triclinic Ni1 O15 V9 (#2)
functional: r2SCAN+rVV10
atomic volume: 9.8 Å³ per atom

orthorhombic Cu2 S2 Se2 Sn1 Zn1 (#42)
functional: HSE06 hybrid DFT
hole Fermi surface complexity factor (HSE06): 1.6
smallest eigenvalue of the HSE06 hole effective mass tensor: 0.25 m₀
HSE06-calculated hole mass m_h along the highest-mass direction: 3.17 m₀
minimum same-k energy spacing between the topmost valence band and the next near the valence band maximum in HSE06: 0.08 eV
assured HSE06 complexity factor for holes: 1.6
assured valence-band density of states effective mass at the HSE06 level: 0.72 m₀

triclinic Ba8 Nb7 O28 W1 (#1)
functional: r2SCAN meta-GGA
calculated bandgap energy: 1.20 eV

orthorhombic Al1 Ge1 O5 Y1 (#55), (201) surface
functional: r2SCAN meta-GGA
surface energy: 1.45 J m⁻²

orthorhombic Br4 Mg1 Na2 (#55), (121) surface
functional: r2SCAN+rVV10
surface energy: 0.33 J m⁻²

trirutile-type lithium hexafluorotitanate
functional: r2SCAN+rVV10
incompressibility: 61 GPa

orthorhombic La3 Nb8 O24 (#25), neutral oxygen vacancy
functional: r2SCAN meta-GGA
change in total supercell magnetisation on introducing a vacancy: 1.23 Bohr magnetons

clinopyroxene MgGeO3 (C2/c)
functional: a search for surface states (r2SCAN)
remark: may differ on a face or cut of like energy
calculated band gap narrowing due to unoccupied surface states: 0.00 eV
calculated extension of filled surface states into the gap from the valence band edge: 0.12 eV
calculated portion of the bandgap spanned by surface states: 0.12 eV

L11 PtCu (R-3m), (0001) surface
functional: RPBE
DFT-RPBE adsorption energy E_ads of O: 0.77 eV

orthorhombic In3 Mg1 Pd2 (#63), (111) surface
functional: r2SCAN meta-GGA
work function φ: 3.69 eV

tetragonal Al2 Au1 Zr1 (#123), (110) surface
functional: r2SCAN meta-GGA
work function φ: 3.85 eV

monoclinic Cu10 Hg3 S20 Sn5 Zn2 (#5), (001) surface
functional: r2SCAN meta-GGA
surface energy: 0.48 J m⁻²

monoclinic Co1 Ge4 Ni3 (#6)
functional: DFT (PBEsol)
atomic volume: 13.0 Å³ per atom

Fe2VSe3 (P21/m), (10-1) surface
functional: r2SCAN+rVV10
surface energy: 0.17 J m⁻²

tetragonal Ba15 Cu32 Ge1 O32 (#119)
functional: r2SCAN meta-GGA
atomic volume: 16.3 Å³ per atom

monoclinic Gd2 O6 Ti1 Zn1 (#14)
functional: r2SCAN+U+rVV10
total magnetic moment per atom: 0.00 μ_B/atom